First-principles data

anatase TiO2 co-doped with 1 Nd on Ti and 1 F on O sites per 8 formula units, lowest arrangement found, stress-free, space group Cm, the ideal anatase cell's axes a ≤ b, single domain at 0 K and fixed strain by DFT-LDA (remark: the same calculation in r2SCAN+rVV10 missed its lab check; the cell is polar, so this may be a frozen ferroelectric's response) → permittivity between fields of ±1 MV/cm (along b) 75.2, polarization induced by 1 MV/cm (along b) 6.57 μC/cm², energy density stored at 1 MV/cm (along b) 3.11 J/cm³
perovskite polymorph of SmAlO3, stress-free, space group Pnma, pseudocubic axes a ≤ b ≤ c, single domain at 0 K and fixed strain by r2SCAN+rVV10 with PBEsol's Born charges and ε∞ (remark: not checked against measurements) → permittivity between fields of ±1 MV/cm (along c) 20.4, polarization induced by 1 MV/cm (along c) 1.72 μC/cm², energy density stored at 1 MV/cm (along c) 0.86 J/cm³
Ca-substituted perovskite SrTiO3 (6 Ca on Sr sites per 8 formula units), one quasi-random cell, stress-free, space group P42mc, pseudocubic axes a ≤ b ≤ c, single domain at 0 K and fixed strain by DFT-LDA (remark: the same calculation in r2SCAN+rVV10 missed its lab check; the perovskite cell's tilts and polarity may come from its cation order; the cell is polar, so this may be a frozen ferroelectric's response; omits the quantum motion that keeps real SrTiO3 non-polar) → permittivity between fields of ±1 MV/cm (along b) 124, polarization induced by 1 MV/cm (along b) 10.85 μC/cm², energy density stored at 1 MV/cm (along b) 5.14 J/cm³
TiO2 (anatase, 8 f.u.) with Ti partially replaced by 2 Ga and 1 W, lowest arrangement found, stress-free, space group Cm, the ideal anatase cell's axes a ≤ b, single domain at 0 K and fixed strain by DFT (PBEsol) (remark: the same calculation in r2SCAN+rVV10 missed its lab check) → permittivity between fields of ±1 MV/cm (along b) 45.2, polarization induced by 1 MV/cm (along b, in the stiffer sense) 3.81 μC/cm², energy density stored at 1 MV/cm (along b, in the stiffer sense) 1.85 J/cm³, polarization induced by 1 MV/cm (along b, in the softer sense) 4.02 μC/cm², energy density stored at 1 MV/cm (along b, in the softer sense) 1.99 J/cm³
r-TiO2 (rutile phase), (111) film strained 50% of the way to the lattice of RhO2, space group Imma, the ideal rutile cell's axes a ≤ b, single domain at 0 K and fixed strain by DFT (PBEsol) (remark: the same calculation in r2SCAN+rVV10 missed its lab check; undoped rutile TiO2 comes out much too soft) → permittivity between fields of ±1 MV/cm (normal to the film) 349, polarization induced by 1 MV/cm (normal to the film) 30.85 μC/cm², energy density stored at 1 MV/cm (normal to the film) 12.90 J/cm³
perovskite polymorph of KNbO3, (001) film at +1% biaxial strain, space group Amm2, pseudocubic axes a ≤ b, single domain at 0 K and fixed strain by DFT-LDA (remark: the same calculation in r2SCAN+rVV10 missed its lab check; the cell is polar, so this may be a frozen ferroelectric's response) → permittivity between fields of ±1 MV/cm (normal to the film) 140, polarization induced by 1 MV/cm (normal to the film) 12.31 μC/cm², energy density stored at 1 MV/cm (normal to the film) 5.14 J/cm³
TiO2 (anatase, 8 f.u.) with Ti partially replaced by 2 Sc and 2 Ta, lowest arrangement found, stress-free, space group P-1, the ideal anatase cell's axes a ≤ b, single domain at 0 K and fixed strain by DFT-LDA (remark: the same calculation in r2SCAN+rVV10 missed its lab check) → permittivity between fields of ±1 MV/cm (along b) 46.5, polarization induced by 1 MV/cm (along b) 4.03 μC/cm², energy density stored at 1 MV/cm (along b) 1.99 J/cm³
perovskite SrTiO3 with 1 La for Sr and 1 Al for Ti in 4 formula units, lowest arrangement found, (001) film clamped to the lattice of SrVO3, space group P2, pseudocubic axes a ≤ b, single domain at 0 K and fixed strain by r2SCAN+rVV10 with PBEsol's Born charges and ε∞ (remark: this method missed its lab check; for one orientation of the dopants; omits the quantum motion that keeps real SrTiO3 non-polar) → permittivity between fields of ±1 MV/cm (normal to the film) 68.5, polarization induced by 1 MV/cm (normal to the film, in the stiffer sense) 5.95 μC/cm², energy density stored at 1 MV/cm (normal to the film, in the stiffer sense) 2.90 J/cm³
TiO2 (rutile phase, 8-f.u. supercell, 1 Ti replaced with Sn), (110) film at 0% biaxial strain, space group C2/m, the ideal rutile cell's axes a ≤ b, single domain at 0 K and fixed strain by r2SCAN+rVV10 with PBEsol's Born charges and ε∞ (remark: this method missed its lab check; undoped rutile TiO2 comes out much too soft) → permittivity between fields of ±1 MV/cm (normal to the film) 168, polarization induced by 1 MV/cm (normal to the film) 14.75 μC/cm², energy density stored at 1 MV/cm (normal to the film) 6.50 J/cm³
anatase-phase TiO2 with 2 Lu substituted for Ti and 1 O atom removed in a cell of 12 formula units, lowest arrangement found, stress-free, space group P1, the ideal anatase cell's axes a ≤ b, single domain at 0 K and fixed strain by r2SCAN+rVV10 with PBEsol's Born charges and ε∞ (remark: this method missed its lab check) → permittivity between fields of ±1 MV/cm (along a) 48.2, polarization induced by 1 MV/cm (along a, in the stiffer sense) 3.85 μC/cm², energy density stored at 1 MV/cm (along a, in the stiffer sense) 1.86 J/cm³, polarization induced by 1 MV/cm (along a, in the softer sense) 4.51 μC/cm², energy density stored at 1 MV/cm (along a, in the softer sense) 2.27 J/cm³
anatase-phase TiO2 with 2 B substituted for Ti and 1 O atom removed in a cell of 16 formula units, lowest arrangement found, stress-free, space group P-1, the ideal anatase cell's axes a ≤ b, single domain at 0 K and fixed strain by DFT-LDA (remark: the same calculation in r2SCAN+rVV10 missed its lab check) → permittivity between fields of ±1 MV/cm (along a) 36.0, polarization induced by 1 MV/cm (along a) 3.10 μC/cm², energy density stored at 1 MV/cm (along a) 1.54 J/cm³
Sr2TiO4 in the Ruddlesden-Popper structure, (001) film at +3% biaxial strain, space group Fmm2, the ideal Ruddlesden-Popper cell's axes a ≤ b, single domain at 0 K and fixed strain by r2SCAN+rVV10 with PBEsol's Born charges and ε∞ (remark: this method missed its lab check; functionals give different space groups; the cell is polar, so this may be a frozen ferroelectric's response) → permittivity between fields of ±1 MV/cm (normal to the film) 16.2, polarization induced by 1 MV/cm (normal to the film) 1.35 μC/cm², energy density stored at 1 MV/cm (normal to the film) 0.67 J/cm³
TiO2 (anatase, 8 f.u. cell, 2 Hf in place of Ti), one quasi-random cell, stress-free, space group C2/m, the ideal anatase cell's axes a ≤ b, single domain at 0 K and fixed strain by r2SCAN+rVV10 with PBEsol's Born charges and ε∞ (remark: this method missed its lab check; functionals give different space groups) → permittivity between fields of ±1 MV/cm (along a) 81.2, polarization induced by 1 MV/cm (along a) 7.10 μC/cm², energy density stored at 1 MV/cm (along a) 3.33 J/cm³
anatase TiO2 co-doped with 1 Ta on Ti and 1 N on O sites per 8 formula units, lowest arrangement found, stress-free, space group Cm, the ideal anatase cell's axes a ≤ b, single domain at 0 K and fixed strain by DFT (PBEsol) (remark: the same calculation in r2SCAN+rVV10 missed its lab check) → permittivity between fields of ±1 MV/cm (along b) 72.7, polarization induced by 1 MV/cm (along b, in the stiffer sense) 6.32 μC/cm², energy density stored at 1 MV/cm (along b, in the stiffer sense) 3.10 J/cm³, polarization induced by 1 MV/cm (along b, in the softer sense) 6.37 μC/cm², energy density stored at 1 MV/cm (along b, in the softer sense) 3.12 J/cm³
Ba-substituted perovskite SrHfO3 (2 Ba on Sr sites per 8 formula units), one quasi-random cell, stress-free, space group P21/m, pseudocubic axes a ≤ b ≤ c, single domain at 0 K and fixed strain by r2SCAN+rVV10 with PBEsol's Born charges and ε∞ (remark: not checked against measurements) → permittivity between fields of ±1 MV/cm (along b) 32.5, polarization induced by 1 MV/cm (along b) 2.79 μC/cm², energy density stored at 1 MV/cm (along b) 1.39 J/cm³
rutile cell of 8 TiO2 formula units with 4 Ti replaced with Ga and 2 O atoms removed, lowest arrangement found, stress-free, space group P1, the ideal rutile cell's axes a ≤ b, single domain at 0 K and fixed strain by r2SCAN+rVV10 with PBEsol's Born charges and ε∞ (remark: this method missed its lab check; the rutile cell is probably only metastable; undoped rutile TiO2 comes out much too soft) → permittivity between fields of ±1 MV/cm (along a) 30.0, polarization induced by 1 MV/cm (along a, in the stiffer sense) 2.50 μC/cm², energy density stored at 1 MV/cm (along a, in the stiffer sense) 1.24 J/cm³, polarization induced by 1 MV/cm (along a, in the softer sense) 2.63 μC/cm², energy density stored at 1 MV/cm (along a, in the softer sense) 1.32 J/cm³
perovskite SrTiO3 with 3 Sr replaced by La and 3 Ti by Al in a supercell of 8 formula units, one quasi-random cell, stress-free, space group P1, pseudocubic axes a ≤ b ≤ c, single domain at 0 K and fixed strain by r2SCAN+rVV10 with PBEsol's Born charges and ε∞ (remark: this method missed its lab check; omits the quantum motion that keeps real SrTiO3 non-polar) → permittivity between fields of ±1 MV/cm (along b) 91.8, polarization induced by 1 MV/cm (along b, in the stiffer sense) 7.82 μC/cm², energy density stored at 1 MV/cm (along b, in the stiffer sense) 3.55 J/cm³, polarization induced by 1 MV/cm (along b, in the softer sense) 8.25 μC/cm², energy density stored at 1 MV/cm (along b, in the softer sense) 3.75 J/cm³
anatase TiO2 co-doped with 1 Al substituting for Ti and 1 interstitial H per 16 formula units, lowest arrangement found, stress-free, space group P1, the ideal anatase cell's axes a ≤ b, single domain at 0 K and fixed strain by r2SCAN+rVV10 with PBEsol's Born charges and ε∞ (remark: this method missed its lab check) → permittivity between fields of ±1 MV/cm (along b) 51.5, polarization induced by 1 MV/cm (along b, in the stiffer sense) 4.47 μC/cm², energy density stored at 1 MV/cm (along b, in the stiffer sense) 2.23 J/cm³, polarization induced by 1 MV/cm (along b, in the softer sense) 4.48 μC/cm², energy density stored at 1 MV/cm (along b, in the softer sense) 2.23 J/cm³
Ruddlesden-Popper Sr3Ti2O7, (001) film clamped to the lattice of SrRuO3, space group I4/mmm, the ideal Ruddlesden-Popper cell's axes a ≤ b, single domain at 0 K and fixed strain by r2SCAN+rVV10 with PBEsol's Born charges and ε∞ (remark: this method missed its lab check) → permittivity between fields of ±1 MV/cm (normal to the film) 26.8, polarization induced by 1 MV/cm (normal to the film) 2.29 μC/cm², energy density stored at 1 MV/cm (normal to the film) 1.14 J/cm³
perovskite polymorph of CaTiO3, (001) film clamped to the lattice of SrMoO3, space group Pmn21, pseudocubic axes a ≤ b, single domain at 0 K and fixed strain by r2SCAN+rVV10 with PBEsol's Born charges and ε∞ (remark: this method missed its lab check; the cell is polar, so this may be a frozen ferroelectric's response; r2SCAN+rVV10 overestimates undoped CaTiO3's permittivity) → permittivity between fields of ±1 MV/cm (normal to the film) 44.4, polarization induced by 1 MV/cm (normal to the film) 3.84 μC/cm², energy density stored at 1 MV/cm (normal to the film) 1.91 J/cm³
rutile-type TiO2–ZrO2 superlattice with (001) interfaces, 5 and 1 cation planes in turn, stress-free, space group Cmcm, the ideal rutile cell's axes a ≤ b, single domain at 0 K and fixed strain by DFT (PBEsol) (remark: the same calculation in r2SCAN+rVV10 missed its lab check; the rutile cell can't hold a distortion that may lower it; undoped rutile TiO2 comes out much too soft) → permittivity between fields of ±1 MV/cm (normal to the layers) 282, polarization induced by 1 MV/cm (normal to the layers) 24.90 μC/cm², energy density stored at 1 MV/cm (normal to the layers) 8.33 J/cm³
rutile TiO2 with 2 Al for Ti and 1 O vacancy in 16 formula units, lowest arrangement found, (001) film at +1% biaxial strain, space group Fmm2, the ideal rutile cell's axes a ≤ b, single domain at 0 K and fixed strain by DFT-LDA (remark: the same calculation in r2SCAN+rVV10 missed its lab check; the rutile cell can't hold a distortion that may lower it; functionals disagree on whether it's polar; the cell is polar, so this may be a frozen ferroelectric's response; undoped rutile TiO2 comes out much too soft) → permittivity between fields of ±1 MV/cm (normal to the film) 226, polarization induced by 1 MV/cm (normal to the film) 19.96 μC/cm², energy density stored at 1 MV/cm (normal to the film) 6.48 J/cm³
anatase-phase TiO2 with 1 Be substituted for Ti and 1 O atom removed in a cell of 8 formula units, lowest arrangement found, stress-free, space group P1, the ideal anatase cell's axes a ≤ b, single domain at 0 K and fixed strain by r2SCAN+rVV10 with PBEsol's Born charges and ε∞ (remark: this method missed its lab check) → permittivity between fields of ±1 MV/cm (along b) 28.4, polarization induced by 1 MV/cm (along b, in the stiffer sense) 2.41 μC/cm², energy density stored at 1 MV/cm (along b, in the stiffer sense) 1.20 J/cm³, polarization induced by 1 MV/cm (along b, in the softer sense) 2.44 μC/cm², energy density stored at 1 MV/cm (along b, in the softer sense) 1.21 J/cm³
Y-doped rutile TiO2 with 2 Y replacing Ti and 1 O vacancy per 8 formula units, lowest arrangement found, (001) film at +2% biaxial strain, space group Imm2, the ideal rutile cell's axes a ≤ b, single domain at 0 K and fixed strain by r2SCAN+rVV10 with PBEsol's Born charges and ε∞ (remark: this method missed its lab check; undoped rutile TiO2 comes out much too soft) → permittivity between fields of ±1 MV/cm (normal to the film) 39.3, polarization induced by 1 MV/cm (normal to the film) 3.39 μC/cm², energy density stored at 1 MV/cm (normal to the film) 1.69 J/cm³
anatase TiO2 with 2 Al for Ti and 1 O vacancy in 8 formula units, lowest arrangement found, (001) film at -2% biaxial strain, space group P-1, the ideal anatase cell's axes a ≤ b, single domain at 0 K and fixed strain by DFT (PBEsol) (remark: the same calculation in r2SCAN+rVV10 missed its lab check; the anatase cell is partly reconstructed; functionals give different forms of the anatase cell; its symmetry isn't settled) → permittivity between fields of ±1 MV/cm (normal to the film) 19.1, polarization induced by 1 MV/cm (normal to the film) 1.60 μC/cm², energy density stored at 1 MV/cm (normal to the film) 0.79 J/cm³
Ba-substituted perovskite SrTiO3 (3 Ba on Sr sites per 4 formula units), lowest arrangement found, (001) film clamped to the lattice of SrVO3, space group P4mm, pseudocubic axes a ≤ b, single domain at 0 K and fixed strain by DFT (PBEsol) (remark: the same calculation in r2SCAN+rVV10 missed its lab check; functionals give different forms of the perovskite cell; for one orientation of the dopants; the cell is polar, so this may be a frozen ferroelectric's response; omits the quantum motion that keeps real SrTiO3 non-polar) → permittivity between fields of ±1 MV/cm (normal to the film) 19.4, polarization induced by 1 MV/cm (normal to the film, in the stiffer sense) 1.62 μC/cm², energy density stored at 1 MV/cm (normal to the film, in the stiffer sense) 0.82 J/cm³
Al-doped rutile TiO2 with 2 Al replacing Ti and 1 O vacancy per 8 formula units, lowest arrangement found, (110) film clamped to the lattice of RuO2, space group Cm, the ideal rutile cell's axes a ≤ b, single domain at 0 K and fixed strain by DFT-LDA (remark: the same calculation in r2SCAN+rVV10 missed its lab check; the cell is polar, so this may be a frozen ferroelectric's response; undoped rutile TiO2 comes out much too soft) → permittivity between fields of ±1 MV/cm (normal to the film) 33.3, polarization induced by 1 MV/cm (normal to the film, in the stiffer sense) 2.72 μC/cm², energy density stored at 1 MV/cm (normal to the film, in the stiffer sense) 1.34 J/cm³
Al-doped rutile TiO2 with 2 Al replacing Ti and 1 O vacancy per 16 formula units, lowest arrangement found, (101) film strained 50% of the way to the lattice of MoO2, space group P1, the ideal rutile cell's axes, single domain at 0 K and fixed strain by r2SCAN+rVV10 with PBEsol's Born charges and ε∞ (remark: this method missed its lab check; the rutile cell can't hold a distortion that may lower it; for one orientation of the dopants; seems to include a switch that may be irreversible; the cell is polar, so this may be a frozen ferroelectric's response; undoped rutile TiO2 comes out much too soft) → permittivity between fields of ±1 MV/cm (normal to the film) 214, polarization induced by 1 MV/cm (normal to the film, in the stiffer sense) 10.98 μC/cm², energy density stored at 1 MV/cm (normal to the film, in the stiffer sense) 4.88 J/cm³
r-TiO2 (rutile phase), (100) film at +2% biaxial strain, space group Pnn2, the ideal rutile cell's axes, single domain at 0 K and fixed strain by DFT-LDA (remark: the same calculation in r2SCAN+rVV10 missed its lab check; functionals disagree on how polar it is; the cell is polar, so this may be a frozen ferroelectric's response; undoped rutile TiO2 comes out much too soft) → permittivity between fields of ±1 MV/cm (normal to the film) 216, polarization induced by 1 MV/cm (normal to the film) 19.02 μC/cm², energy density stored at 1 MV/cm (normal to the film) 8.77 J/cm³
NaCl-type BaO, stress-free, space group Fm-3m, pseudocubic axes a ≤ b ≤ c, single domain at 0 K and fixed strain by DFT-LDA (remark: not checked against measurements; the soft mode is very sensitive to the pseudopotentials) → permittivity between fields of ±1 MV/cm (along c) 82.2, polarization induced by 1 MV/cm (along c) 7.19 μC/cm², energy density stored at 1 MV/cm (along c) 3.36 J/cm³
Ca3Ti2O7 in the Ruddlesden-Popper structure, (001) film at 0% biaxial strain, space group Cmc21, the ideal Ruddlesden-Popper cell's axes a ≤ b, single domain at 0 K and fixed strain by DFT (PBEsol) (remark: the same calculation in r2SCAN+rVV10 missed its lab check; the cell is polar, so this may be a frozen ferroelectric's response) → permittivity between fields of ±1 MV/cm (normal to the film) 26.8, polarization induced by 1 MV/cm (normal to the film) 2.28 μC/cm², energy density stored at 1 MV/cm (normal to the film) 1.14 J/cm³
rutile TiO2, (110) film clamped to the lattice of WO2, space group Imma, the ideal rutile cell's axes a ≤ b, single domain at 0 K and fixed strain by DFT-LDA (remark: the same calculation in r2SCAN+rVV10 missed its lab check; undoped rutile TiO2 comes out much too soft) → permittivity between fields of ±1 MV/cm (normal to the film) 57.5, polarization induced by 1 MV/cm (normal to the film) 5.00 μC/cm², energy density stored at 1 MV/cm (normal to the film) 2.48 J/cm³